DFT results

* Mg<sub>4</sub>AuGa (I422, no. 97): PBEsol compression modulus 58 GPa
* Co<sub>3</sub>PtSi<sub>8</sub> (Pm-3m, no. 221): PET-OMAD-S (machine-learned potential) compression modulus 159 GPa
* AlVO<sub>4</sub> (F-43m, no. 216): LDA compression modulus 102 GPa
* ordered In<sub>0.25</sub>Al<sub>0.75</sub>Sb<sub>0.5</sub>As<sub>0.5</sub> (Amm2, no. 38): PBEsol compression modulus 58 GPa